Computed values

Task: estimate the r2SCAN+rVV10 with HSE06 band edges result for a tetragonal BiOF(001)/rhombohedral BaSnF₆(101̄0) stack.
Answer: VBM of BiOF relative to BaSnF₆ 3.37 eV